First-principles data

* Ti8C7 (Fm-3m): r2SCAN magnetization M 0.00 Bohr magnetons per atom
* Cd2V2O7 (Fd-3m), (210) face: r2SCAN (remark: perhaps lowered by a distortion) γ_surf 0.80 J m-2
* BaAg2In2 (Pnma): r2SCAN magnetization M 0.00 Bohr magnetons per atom
* CdAl4As4S (R3m): r2SCAN average volume per atom 23.2 Å3/atom
* Bi12MnIn3O28 (P1), (010) face: r2SCAN (remark: may be polar) γ_surf 0.63 J m-2
* NdPt2AlSi (P4/nmm): r2SCAN ρ 10.68 g/cm3, decomposition energy (negative if stable) -8 meV per atom, N(E_F) 0.57 per eV per atom
* Ta2N3 (Ia-3): r2SCAN ΔH_f -1.17 eV/atom
* Ga2SbP (P-4m2), (110) face: r2SCAN γ_surf 0.77 J m-2
* HgZn3Te4 (Pmn21): r2SCAN theoretical electronic band gap 1.14 eV
* Sc4In2O9 (P-3c1): HSE06 ΔH_f -2.99 eV/atom
* Li2Mn5F12 (C2/m): r2SCAN+U crystal elongation from the Wulff construction 1.064, flatness of the Wulff construction 1.21, area fraction of the dominant facet family in the Wulff shape 35 %, surface energy weighted by Wulff facet area fractions 0.49 J m-2, ΔE_f (5 nm particle) -2.926 eV/atom, sphericity Ψ of the equilibrium particle shape 0.90
* MgCN2 (R-3m), (01-12) face: r2SCAN+rVV10 γ_surf 0.69 J m-2